Simulation summary

When holes in TiSn3O8 (Immm) is calculated with HSE06 + SOC, the thermoelectric power at room temperature and a carrier density of 1e+18 cm⁻³ is 550 μV/K, the thermoelectric power at room temperature and a carrier density of 1e+19 cm⁻³ is 353 μV/K, the thermoelectric power at room temperature and a carrier density of 1e+20 cm⁻³ is 170 μV/K and the thermoelectric power at room temperature and a carrier density of 1e+21 cm⁻³ is 49 μV/K.
We ran r2SCAN + SOC on hole-type charge carriers in sodium palladium silicide (NaPd$_{3}$Si$_{2}$) (Imm2, #44) (remark: The undoped crystal's own electrons and holes change the coefficient by 10 μV/K or more up to 10²¹ per cm³ at 300 K, up to 10²¹ at 600 K and up to 10²¹ at 900 K, and the second set's often at heavier doping and lower temperature too. Those values, of which some even have their sign reversed, hang on the overlap, and on giving electrons and holes the same relaxation time. HSE06 gives these bands no gap) and found that its thermoelectric power at room temperature and a carrier density of 1e+18 cm⁻³ is -9 μV/K, its thermoelectric power at room temperature and a carrier density of 1e+19 cm⁻³ is -9 μV/K, its thermoelectric power at room temperature and a carrier density of 1e+20 cm⁻³ is -9 μV/K and its thermoelectric power at room temperature and a carrier density of 1e+21 cm⁻³ is -8 μV/K.
When hole-type charge carriers in Ag$_{3}$O$_{4}$P (P$\bar{4}$3n, #218) is calculated with r2SCAN + SOC (remark: The undoped crystal's own electrons and holes change the coefficient by 10 μV/K or more up to 10¹⁸ per cm³ at 600 K and up to 10²⁰ at 900 K, and the second set's often at heavier doping and lower temperature too. Those values, of which some even have their sign reversed, hang on the gap, and on giving electrons and holes the same relaxation time. r2SCAN usually makes a gap too narrow. HSE06 gives these bands a gap of 1.76 eV), the thermoelectric power at room temperature and a carrier density of 1e+18 cm⁻³ is 655 μV/K, the thermoelectric power at room temperature and a carrier density of 1e+19 cm⁻³ is 457 μV/K, the thermoelectric power at room temperature and a carrier density of 1e+20 cm⁻³ is 264 μV/K and the thermoelectric power at room temperature and a carrier density of 1e+21 cm⁻³ is 109 μV/K.
When hole-type charge carriers in molybdenite (MoS$_{2}$) (P6$_{3}$/mmc, #194) is calculated with r2SCAN + SOC (remark: The undoped crystal's own electrons and holes change the coefficient by 10 μV/K or more up to 10¹⁸ per cm³ at 900 K, and the second set's often at heavier doping and lower temperature too. Those values hang on the gap, and on giving electrons and holes the same relaxation time. r2SCAN usually makes a gap too narrow. HSE06 gives these bands a gap of 1.46 eV), the thermoelectric power at room temperature and a carrier density of 1e+18 cm⁻³ is 451 μV/K, the thermoelectric power at room temperature and a carrier density of 1e+19 cm⁻³ is 256 μV/K, the thermoelectric power at room temperature and a carrier density of 1e+20 cm⁻³ is 98 μV/K and the thermoelectric power at room temperature and a carrier density of 1e+21 cm⁻³ is 21 μV/K.
We ran HSE06 + SOC on electrons in Au3P11 (Cm) and found that its thermoelectric power at room temperature and a carrier density of 1e+18 cm⁻³ is -520 μV/K, its thermoelectric power at room temperature and a carrier density of 1e+19 cm⁻³ is -325 μV/K, its thermoelectric power at room temperature and a carrier density of 1e+20 cm⁻³ is -151 μV/K and its thermoelectric power at room temperature and a carrier density of 1e+21 cm⁻³ is -40 μV/K.
We ran HSE06 + SOC on hole-type charge carriers in B20 GeRu and found that its thermoelectric power at room temperature and a carrier density of 1e+18 cm⁻³ is 651 μV/K, its thermoelectric power at room temperature and a carrier density of 1e+19 cm⁻³ is 453 μV/K, its thermoelectric power at room temperature and a carrier density of 1e+20 cm⁻³ is 259 μV/K and its thermoelectric power at room temperature and a carrier density of 1e+21 cm⁻³ is 94 μV/K.
We ran HSE06 + SOC on electrons in Hf2ZrSe6 (C2/m) and found that its thermoelectric power at room temperature and a carrier density of 1e+18 cm⁻³ is -530 μV/K, its thermoelectric power at room temperature and a carrier density of 1e+19 cm⁻³ is -334 μV/K, its thermoelectric power at room temperature and a carrier density of 1e+20 cm⁻³ is -154 μV/K and its thermoelectric power at room temperature and a carrier density of 1e+21 cm⁻³ is -38 μV/K.
We ran r2SCAN + SOC on hole-type charge carriers in beta-B$_{2}$O$_{3}$ and found that its thermoelectric power at room temperature and a carrier density of 1e+18 cm⁻³ is 751 μV/K, its thermoelectric power at room temperature and a carrier density of 1e+19 cm⁻³ is 553 μV/K, its thermoelectric power at room temperature and a carrier density of 1e+20 cm⁻³ is 356 μV/K and its thermoelectric power at room temperature and a carrier density of 1e+21 cm⁻³ is 172 μV/K.
We ran HSE06 + SOC on CB electrons in Bi$_{2}$Ge$_{2}$O$_{7}$ (C2/m, #12) and found that its thermoelectric power at room temperature and a carrier density of 1e+18 cm⁻³ is -423 μV/K, its thermoelectric power at room temperature and a carrier density of 1e+19 cm⁻³ is -231 μV/K and its thermoelectric power at room temperature and a carrier density of 1e+20 cm⁻³ is -79 μV/K.
When CB electrons in CuIn$_{4}$S$_{8}$Sb (R3m, #160) is calculated with r2SCAN + SOC (remark: The undoped crystal's own electrons and holes change the coefficient by 10 μV/K or more up to 10¹⁹ per cm³ at 300 K, up to 10¹⁹ at 600 K and up to 10²⁰ at 900 K, and the second set's often at heavier doping and lower temperature too. Those values hang on the gap, and on giving electrons and holes the same relaxation time. r2SCAN usually makes a gap too narrow. HSE06 gives these bands a gap of 0.36 eV), the thermoelectric power at room temperature and a carrier density of 1e+18 cm⁻³ is -40 μV/K, the thermoelectric power at room temperature and a carrier density of 1e+19 cm⁻³ is -77 μV/K and the thermoelectric power at room temperature and a carrier density of 1e+20 cm⁻³ is -33 μV/K.
We ran HSE06 on electrons in Nd2O2(CN2) (P-3m1) and found that its thermoelectric power at room temperature and a carrier density of 1e+18 cm⁻³ is -494 μV/K, its thermoelectric power at room temperature and a carrier density of 1e+19 cm⁻³ is -301 μV/K, its thermoelectric power at room temperature and a carrier density of 1e+20 cm⁻³ is -155 μV/K and its thermoelectric power at room temperature and a carrier density of 1e+21 cm⁻³ is -71 μV/K.
When CB electrons in indium gallium aluminum antimonide (InGaAlSb$_{3}$) (Imm2, #44) is calculated with r2SCAN + SOC (remark: The undoped crystal's own electrons and holes change the coefficient by 10 μV/K or more up to 10¹⁸ per cm³ at 900 K, and the second set's often at heavier doping and lower temperature too. Those values hang on the gap, and on giving electrons and holes the same relaxation time. r2SCAN usually makes a gap too narrow. HSE06 gives these bands a gap of 0.72 eV), the thermoelectric power at room temperature and a carrier density of 1e+18 cm⁻³ is -149 μV/K, the thermoelectric power at room temperature and a carrier density of 1e+19 cm⁻³ is -118 μV/K and the thermoelectric power at room temperature and a carrier density of 1e+20 cm⁻³ is -96 μV/K.
We ran r2SCAN + SOC on hole-type charge carriers in lanthanum zinc titanium oxide (La$_{2}$ZnTi$_{2}$O$_{8}$) (P$\bar{4}$m2, #115) and found that its thermoelectric power at room temperature and a carrier density of 1e+18 cm⁻³ is 663 μV/K, its thermoelectric power at room temperature and a carrier density of 1e+19 cm⁻³ is 464 μV/K, its thermoelectric power at room temperature and a carrier density of 1e+20 cm⁻³ is 268 μV/K and its thermoelectric power at room temperature and a carrier density of 1e+21 cm⁻³ is 104 μV/K.
We ran r2SCAN + SOC on CB electrons in Hg$_{2}$P$_{2}$O$_{7}$·2H$_{2}$O (P$\bar{1}$, #2) and found that its thermoelectric power at room temperature and a carrier density of 1e+18 cm⁻³ is -408 μV/K, its thermoelectric power at room temperature and a carrier density of 1e+19 cm⁻³ is -217 μV/K and its thermoelectric power at room temperature and a carrier density of 1e+20 cm⁻³ is -71 μV/K.
We ran r2SCAN + SOC on CB electrons in SbSe (Imm2, #44) (remark: The undoped crystal's own electrons and holes change the coefficient by 10 μV/K or more up to 10¹⁹ per cm³ at 300 K, up to 10²⁰ at 600 K and up to 10²⁰ at 900 K, and the second set's often at heavier doping and lower temperature too. Those values, of which some even have their sign reversed, hang on the overlap, and on giving electrons and holes the same relaxation time. r2SCAN can close a real gap. HSE06 gives these bands a gap of 0.02 eV) and found that its thermoelectric power at room temperature and a carrier density of 1e+18 cm⁻³ is 33 μV/K, its thermoelectric power at room temperature and a carrier density of 1e+19 cm⁻³ is -1 μV/K, its thermoelectric power at room temperature and a carrier density of 1e+20 cm⁻³ is -102 μV/K and its thermoelectric power at room temperature and a carrier density of 1e+21 cm⁻³ is -31 μV/K.
We ran r2SCAN + SOC on hole-type charge carriers in CHf$_{2}$N$_{4}$ (P$\bar{3}$m1, #164) and found that its thermoelectric power at room temperature and a carrier density of 1e+18 cm⁻³ is 636 μV/K, its thermoelectric power at room temperature and a carrier density of 1e+19 cm⁻³ is 437 μV/K, its thermoelectric power at room temperature and a carrier density of 1e+20 cm⁻³ is 240 μV/K and its thermoelectric power at room temperature and a carrier density of 1e+21 cm⁻³ is 67 μV/K.
We ran r2SCAN + SOC on holes in BaCuN (C2/c) (remark: The undoped crystal's own electrons and holes change the coefficient by 10 μV/K or more up to 10²⁰ per cm³ at 300 K, up to 10²⁰ at 600 K and up to 10²¹ at 900 K, and the second set's often at heavier doping and lower temperature too. Those values, of which some even have their sign reversed, hang on the gap, and on giving electrons and holes the same relaxation time. r2SCAN can close a real gap. HSE06 gives these bands a gap of 0.55 eV) and found that its thermoelectric power at room temperature and a carrier density of 1e+18 cm⁻³ is -41 μV/K, its thermoelectric power at room temperature and a carrier density of 1e+19 cm⁻³ is -13 μV/K, its thermoelectric power at room temperature and a carrier density of 1e+20 cm⁻³ is 100 μV/K and its thermoelectric power at room temperature and a carrier density of 1e+21 cm⁻³ is 55 μV/K.
When holes in Cd4Te3Se (Pmm2) is calculated with HSE06 + SOC, the thermoelectric power at room temperature and a carrier density of 1e+18 cm⁻³ is 425 μV/K, the thermoelectric power at room temperature and a carrier density of 1e+19 cm⁻³ is 243 μV/K, the thermoelectric power at room temperature and a carrier density of 1e+20 cm⁻³ is 113 μV/K and the thermoelectric power at room temperature and a carrier density of 1e+21 cm⁻³ is 26 μV/K.
We ran r2SCAN + SOC on CB electrons in tin telluride (Sn$_{2}$Te$_{5}$) (C2/m, #12) (remark: The undoped crystal's own electrons and holes change the coefficient by 10 μV/K or more up to 10¹⁸ per cm³ at 300 K, up to 10¹⁹ at 600 K and up to 10²⁰ at 900 K, and the second set's often at heavier doping and lower temperature too. Those values, of which some even have their sign reversed, hang on the gap, and on giving electrons and holes the same relaxation time. r2SCAN usually makes a gap too narrow. HSE06 gives these bands a gap of 0.32 eV) and found that its thermoelectric power at room temperature and a carrier density of 1e+18 cm⁻³ is -239 μV/K, its thermoelectric power at room temperature and a carrier density of 1e+19 cm⁻³ is -119 μV/K, its thermoelectric power at room temperature and a carrier density of 1e+20 cm⁻³ is -81 μV/K and its thermoelectric power at room temperature and a carrier density of 1e+21 cm⁻³ is -58 μV/K.
We ran HSE06 + SOC on CB electrons in AsInSe$_{3}$ (Cmc2$_{1}$, #36) and found that its thermoelectric power at room temperature and a carrier density of 1e+18 cm⁻³ is -330 μV/K, its thermoelectric power at room temperature and a carrier density of 1e+19 cm⁻³ is -163 μV/K, its thermoelectric power at room temperature and a carrier density of 1e+20 cm⁻³ is -85 μV/K and its thermoelectric power at room temperature and a carrier density of 1e+21 cm⁻³ is -41 μV/K.
When CB electrons in double perovskite InO$_{6}$Sr$_{2}$Ta is calculated with r2SCAN + SOC, the thermoelectric power at room temperature and a carrier density of 1e+18 cm⁻³ is -518 μV/K, the thermoelectric power at room temperature and a carrier density of 1e+19 cm⁻³ is -325 μV/K, the thermoelectric power at room temperature and a carrier density of 1e+20 cm⁻³ is -159 μV/K and the thermoelectric power at room temperature and a carrier density of 1e+21 cm⁻³ is -54 μV/K.
When CB electrons in calcium niobium vanadium oxide (CaNbVO$_{6}$) (P$\bar{3}$1c, #163) is calculated with r2SCAN + SOC (remark: The electrons are so heavy that they may hop rather than move in bands, which the calculation assumes), the thermoelectric power at room temperature and a carrier density of 1e+18 cm⁻³ is -786 μV/K, the thermoelectric power at room temperature and a carrier density of 1e+19 cm⁻³ is -588 μV/K, the thermoelectric power at room temperature and a carrier density of 1e+20 cm⁻³ is -391 μV/K and the thermoelectric power at room temperature and a carrier density of 1e+21 cm⁻³ is -202 μV/K.
We ran HSE06 + SOC on n-type carriers in UH12C8O6 (P-1) (remark: The electrons are so heavy that they may hop rather than move in bands, which the calculation assumes) and found that its thermoelectric power at room temperature and a carrier density of 1e+18 cm⁻³ is -774 μV/K, its thermoelectric power at room temperature and a carrier density of 1e+19 cm⁻³ is -575 μV/K, its thermoelectric power at room temperature and a carrier density of 1e+20 cm⁻³ is -376 μV/K and its thermoelectric power at room temperature and a carrier density of 1e+21 cm⁻³ is -169 μV/K.
When electrons in cubic CaTiO3 (Pm-3m) is calculated with HSE06 + SOC, the thermoelectric power at room temperature and a carrier density of 1e+18 cm⁻³ is -582 μV/K, the thermoelectric power at room temperature and a carrier density of 1e+19 cm⁻³ is -385 μV/K, the thermoelectric power at room temperature and a carrier density of 1e+20 cm⁻³ is -199 μV/K and the thermoelectric power at room temperature and a carrier density of 1e+21 cm⁻³ is -69 μV/K.